Computed values

DFT-PBEsol run on LaYbO3 (Pnma), neutral Yb vacancy, 40-atom cell finished: average displacement of first-nearest-neighbor atoms away from the defect site = 0.139 Å, maximum change in position of a host atom = 0.355 Å
DFT (r2SCAN) run on TiTaV2O6 (R3), neutral V-on-Ti antisite, 40-atom cell finished: average displacement of first-nearest-neighbor atoms away from the defect site = 0.023 Å, maximum change in position of a host atom = 0.046 Å
DFT (r2SCAN) run on Sr4SSe3 (P2/c), neutral Sr vacancy (next to 2 S and 4 Se), 32-atom cell finished: average displacement of first-nearest-neighbor atoms away from the defect site = 0.093 Å, maximum change in position of a host atom = 0.174 Å
DFT (r2SCAN) run on Sc2Zn3O6 (R3m, No. 160), neutral zinc monovacancy (V_Zn) (site 3 of 3), 44-atom host supercell finished: average displacement of first-nearest-neighbor atoms away from the defect site = 0.203 Å, maximum change in position of a host atom = 0.221 Å
DFT (r2SCAN) run on CuInAl4O8 (F-43m, No. 216), neutral copper on the indium site (Cu_In), 56-atom host supercell finished: average displacement of first-nearest-neighbor atoms away from the defect site = -0.010 Å, maximum change in position of a host atom = 0.054 Å
DFT (r2SCAN) run on YPt6B2 (P6/mmm), neutral B vacancy, 54-atom cell finished: average displacement of first-nearest-neighbor atoms away from the defect site = -0.048 Å, maximum change in position of a host atom = 0.099 Å
DFT (r2SCAN) run on YCuIn5 (P4/mmm, No. 123), neutral indium on the copper site (In_Cu), 28-atom host supercell finished: average displacement of first-nearest-neighbor atoms away from the defect site = 0.144 Å, maximum change in position of a host atom = 0.147 Å
DFT (r2SCAN) run on Au2Ag2In (R3m, No. 160), neutral silver monovacancy (V_Ag) (next to 9 Ag and 3 In), 35-atom host supercell finished: average displacement of first-nearest-neighbor atoms away from the defect site = -0.036 Å, maximum change in position of a host atom = 0.116 Å
DFT (r2SCAN) run on Ti2Ru3Ir3Al4 (Imm2, No. 44), neutral aluminum on the ruthenium site (Al_Ru) (site 2 of 3), 24-atom host supercell finished: average displacement of first-nearest-neighbor atoms away from the defect site = 0.062 Å, maximum change in position of a host atom = 0.095 Å
hybrid DFT (HSE06) run on PbCd5S2Se4 (Cm, No. 8), neutral selenium monovacancy (V_Se) (site 2 of 4), 36-atom host supercell finished: average displacement of first-nearest-neighbor atoms away from the defect site = -0.210 Å, maximum change in position of a host atom = 0.728 Å
DFT (r2SCAN) run on Ag3VSe4 (P-43m), neutral Ag vacancy, 32-atom cell finished: average displacement of first-nearest-neighbor atoms away from the defect site = -0.224 Å, maximum change in position of a host atom = 0.224 Å
DFT (r2SCAN) run on Fe4Pt4Ni5 (P-1), neutral Ni-on-Fe antisite, 26-atom cell finished: average displacement of first-nearest-neighbor atoms away from the defect site = -0.010 Å, maximum change in position of a host atom = 0.068 Å
r²SCAN+D3(BJ) run on ordered Ga0.875Al0.125Te0.125Se0.875 (P3m1, No. 156), neutral gallium monovacancy (V_Ga) (site 4 of 7), 48-atom host supercell finished: average displacement of first-nearest-neighbor atoms away from the defect site = -0.589 Å, maximum change in position of a host atom = 1.197 Å
DFT (r2SCAN) run on Ru2Rh9Pt (P4/mmm), neutral Rh vacancy (site 1 of 4), 48-atom cell finished: average displacement of first-nearest-neighbor atoms away from the defect site = -0.018 Å, maximum change in position of a host atom = 0.039 Å
DFT (r2SCAN) run on Mo7Ag (C2/m, No. 12), neutral molybdenum on the silver site (Mo_Ag), 32-atom host supercell (remark: doubtful: the result may have an error that comes from the set-up or the analysis) finished: average displacement of first-nearest-neighbor atoms away from the defect site = -0.014 Å
DFT (r2SCAN) run on Mg3YZn3 (P6_3/m, No. 176), neutral yttrium monovacancy (V_Y), 28-atom host supercell finished: average displacement of first-nearest-neighbor atoms away from the defect site = -0.273 Å, maximum change in position of a host atom = 0.407 Å
DFT (r2SCAN) run on MgSc4Ag5 (P4/mmm, No. 123), neutral magnesium on the scandium site (Mg_Sc) (site 2 of 2), 40-atom host supercell finished: average displacement of first-nearest-neighbor atoms away from the defect site = 0.000 Å, maximum change in position of a host atom = 0.058 Å
DFT (r2SCAN) run on MgY3Rh8 (Cm, No. 8), neutral rhodium on the yttrium site (Rh_Y) (next to 3 Mg, 12 Rh and 1 Y), 36-atom host supercell finished: average displacement of first-nearest-neighbor atoms away from the defect site = -0.102 Å, maximum change in position of a host atom = 0.356 Å
DFT (r2SCAN) run on BeZnSe2 (P-4m2), neutral Zn vacancy, 32-atom cell finished: average displacement of first-nearest-neighbor atoms away from the defect site = -0.085 Å, maximum change in position of a host atom = 0.152 Å
DFT (r2SCAN) run on Ge4Si7C (R3), neutral Si vacancy (site 5 of 5), 24-atom cell finished: average displacement of first-nearest-neighbor atoms away from the defect site = -0.399 Å, maximum change in position of a host atom = 0.436 Å
hybrid DFT (HSE06) run on InCrGaF6 (C2, No. 5), neutral fluorine monovacancy (V_F) (site 3 of 3), 27-atom host supercell finished: average displacement of first-nearest-neighbor atoms away from the defect site = -0.315 Å, maximum change in position of a host atom = 0.894 Å
DFT (r2SCAN) run on Sc3CoAg2 (Cmmm), neutral Ag vacancy (next to 6 Ag and 8 Sc), 36-atom cell finished: average displacement of first-nearest-neighbor atoms away from the defect site = 0.007 Å, maximum change in position of a host atom = 0.071 Å
DFT (r2SCAN) run on Nb4WGe3 (C2/c, No. 15), neutral germanium monovacancy (V_Ge) (next to 2 Ge and 8 Nb), 32-atom host supercell finished: average displacement of first-nearest-neighbor atoms away from the defect site = -0.059 Å, maximum change in position of a host atom = 0.158 Å
DFT (r2SCAN) run on La4InCl5 (C2/m), neutral La vacancy (next to 5 Cl and 1 In), 30-atom cell finished: average displacement of first-nearest-neighbor atoms away from the defect site = 0.215 Å, maximum change in position of a host atom = 0.902 Å